Simulation summary

ordered In0.5Al0.5Au (space group P4/mmm); rMS-RPBEl; V/N: 18.2 Å^3/atom
Na4AuHCl2 (space group P2/m); HSE06; average Na-site bond length (6 nearest neighbors): 2.831 Å